First-principles data

Q: What does EAM (force field) give for AgCu3 (0 0 1) in Imma (14.8 Å thick film)?
A: The surface energy is 0.96 J/m².

Q: What does vdW-DF2 give for a neutral Ir vacancy defect in Ti3Ir2Pd in P4/mmm (24-atom supercell, referenced to the pure elements) (remark: doubtful: it includes the strain energy of another functional's geometry)?
A: The formation energy is 1.92 eV.